- anatase O2Ti (space group No. 141), -1% uniaxial deformation along [100]: HSE06 theoretical smallest direct gap 4.079 eV, median energy of the optical transitions 8.080 eV, energy relative to the unstrained cell 0.936 meV/atom, uniaxial stress, positive in tension -2.537 GPa [experimental value: unstrained O2Ti (anatase, I41/amd): smallest direct gap 3.5 eV]